Crystal	System	Theory	Remark	Change in adsorption energy from the clean surface (positive if weaker) [eV]
HCOO(ads) on Ru(0001) with an initial acetylacetonate coverage of 2.5 per nm²	1.59 nm² cell, acac: acetylacetonate	RPBE//rev-vdW-DF2	the same calculation in rev-vdW-DF2 missed its lab check on clean surfaces; the clean surface's cell may differ in width	0.15
CH3 adsorbed on Si-terminated CoSi2(111) precovered with 2.7 Me-amd per nm²	1.49 nm² cell, Me-amd: N,N'-dimethylacetamidinate	RPBE//rev-vdW-DF2	the same calculation in rev-vdW-DF2 missed its lab check on clean surfaces; the layer has a lower arrangement that the search missed; the clean surface's cell may differ in width	0.02
Rh(CH2CHCHCH2)Cp adsorbed on Rh(211) precovered with 7.9 NH per nm²	A = 1.78 nm²	rev-vdW-DF2	this method missed its lab check on clean surfaces; it binds differently on the clean surface	2.88
N2H4 on EtCp-precovered Ir(111) (1.2 EtCp/nm²)	A = 1.61 nm²	optB88-vdW//rev-vdW-DF2	the same calculation in rev-vdW-DF2 missed its lab check on clean surfaces; the clean surface's cell may differ in width	0.26
SiH2I adsorbed on Br-precovered (6.5 nm⁻²) Si-terminated NbSi2(10-12)	A = 1.53 nm²	rev-vdW-DF2	this method missed its lab check on clean surfaces; the surface itself rearranges; the layer rearranges into a higher form than its reference, and a lower one may exist; a bond is so stretched that an adsorbate may be little more than its pieces; the clean surface was searched harder than the layer	1.44
MoF5 adsorbed on (112)-oriented, Si-terminated tetragonal MoSi2 after prior adsorption of 14.5 F atoms/nm²	A = 1.24 nm²	r²SCAN+rVV10//rev-vdW-DF2	the same calculation in rev-vdW-DF2 missed its lab check on clean surfaces; the surface itself rearranges; the layer rearranges into a lower form than its reference; an adsorbed state may be short-lived; it may split as it lands; the layer has a lower arrangement that the search missed; may include a further rebuilding of the surface; it binds differently on the clean surface	2.43
MoO2(acac)2 on H-precovered Mo(321) (7.8 H per nm²)	1.67 nm² cell, acac: acetylacetonate	RPBE//rev-vdW-DF2	the same calculation in rev-vdW-DF2 missed its lab check on clean surfaces; an adsorbed state may be short-lived	1.15
TaI5 adsorbed on Si-terminated TaSi2(10-12) precovered with 3.9 N(CH3)2 per nm²	1.53 nm² cell	r²SCAN+rVV10//rev-vdW-DF2	the same calculation in rev-vdW-DF2 missed its lab check on clean surfaces; an adsorbed state may be short-lived; it may split as it lands; it binds differently on the clean surface	1.94
SiH3N(CH3)2 adsorbate on a NiSi(111) slab with Ni/Si termination and 1.9 preadsorbed C5H5 per nm²	A = 1.54 nm²	r²SCAN+rVV10//rev-vdW-DF2	the same calculation in rev-vdW-DF2 missed its lab check on clean surfaces; an adsorbed state may be short-lived; it may split as it lands; the clean surface's cell may differ in width	0.53
Si2Cl6 adsorbed on Co/Si-terminated CoSi(100) precovered with 13.7 Si per nm²	1.17 nm² cell	RPBE//rev-vdW-DF2	the same calculation in rev-vdW-DF2 missed its lab check on clean surfaces; an adsorbed state may be short-lived; it binds differently on the clean surface	0.28
Al(CH3)2 adsorbed on Al/Sc-terminated Al3Sc(111) precovered with 8.6 Cl per nm²	1.16 nm² cell	r²SCAN+rVV10//rev-vdW-DF2	the same calculation in rev-vdW-DF2 missed its lab check on clean surfaces; the layer rearranges into a higher form than its reference, and a lower one may exist; it binds differently on the clean surface	0.27
SiH3CH3 adsorbed on Si-terminated IrSi(011) (axes b < a < c) precovered with 4.4 PF3 per nm²	A = 1.57 nm²	optB88-vdW//rev-vdW-DF2	the same calculation in rev-vdW-DF2 missed its lab check on clean surfaces; it may split as it lands	0.02